Computed values

the zinc aluminum zirconium nitride ZnAl₂ZrN₄ [Pm, No. 6] was studied in DFT (r2SCAN) (remark: without LO-TO splitting), where its highest phonon wavenumber at q = 0 (without LO–TO splitting) equals 761 cm^-1.